Computed values

Crystal; System; Method; Remark; Net s spin on the atom (in its PAW sphere) [electrons]; Net p spin on the atom (in its PAW sphere) [electrons]
a-InGaZnO4 at a low density of 4.75 g/cm³; "O atom (neighbours Ga at 1.86 Å (which has 3 O), Zn at 2.01 Å (4 O), In at 2.22 Å (5 O); 3.04 Å from the defect) at an O vacancy (charge +1; the missing O was bonded to 2 In and 1 Ga; nearest metals Ga at 1.8 Å, In at 2.3 Å, In at 2.6 Å, Zn at 2.7 Å and Ga at 3.1 Å)"; HSE06 on r2SCAN geometries; "a learned potential made the glass; this form is never the stable one in HSE06"; 0.005; 0.064